PBE+D3 gives 4H-SiC a computed largest energy gap near the Fermi level of 2.407 eV and a computed energy of the lowest unoccupied state relative to the highest occupied state of 2.407 eV. Measurements on it find a band gap of 3.3 eV (4H). PBE predicts that monoclinic ordered Ge₀.₂₅Si₀.₇₅O₂ in No. 12 has a computed largest energy gap near the Fermi level of 3.568 eV and a computed energy of the lowest unoccupied state relative to the highest occupied state of 3.568 eV.